DFT results

Compound & System & Functional & Remark & ε(-1/-2) − E$_{VBM}$, Al$_{0.5}$Ga$_{0.5}$N [eV] & Thermodynamic transition level (-1/-2), energy below the conduction band edge of Al$_{0.5}$Ga$_{0.5}$N [eV] & ε(-2/-3) − E$_{VBM}$, GaN [eV] & Thermodynamic transition level (-2/-3), energy below the conduction band edge of GaN [eV] & ε(-2/-3) − E$_{VBM}$, Al$_{0.5}$Ga$_{0.5}$N [eV] & Thermodynamic transition level (-2/-3), energy below the conduction band edge of Al$_{0.5}$Ga$_{0.5}$N [eV] \\
\hline
an Al vacancy near the interface of pseudomorphic Al0.5Ga0.5N on GaN(0001) & 1.0 Å into the Al0.5Ga0.5N from interface 2, the N face, (000-1), of GaN against Al0.5Ga0.5N, at a site bonded to 4 N & HSE06 & one site in one model; this method missed its lab check & 2.09 & 2.05 & 2.09 & 1.12 & 2.45 & 1.70 \\